Computed values

* two-layer WSSe stack with atomic planes Se, W, S, S, W, Se from bottom to top, in the intermediate stacking halfway between AbA BcB and AbA CaC, at -2% biaxial strain, sites lettered from the bottom, anions in capitals: optB86b-vdW (remark: not checked against measurements; sensitive to the choice of valence shells) relative energy with respect to AbA BcB stacking 14.78 meV per unit cell, interlayer separation measured between the facing planes of atoms 3.166 Å